r2SCAN+U shifted to the HSE06 gap gives Rb3La2CeO6 in C2/m a refractive index at 589 nm (perpendicular to the ab plane) of 1.83, a refractive index at 589 nm (along a) of 1.90 and a refractive index at 589 nm (along b) of 1.90.
r²SCAN gives Mn3Al in Pmmm a log moment slope with log volume of 0.87 and a hydrostatic bulk modulus of 84.2 GPa.
r²SCAN gives La4Rh3Pd in Pmm2 a nearest neighbours (Rh–Pd) of 2.90 Å and a nearest neighbours (La–Rh) of 2.95 Å.
HSE gives Mn3TiSb2(PO4)6 in P1 a theoretical band gap of 2.09 eV.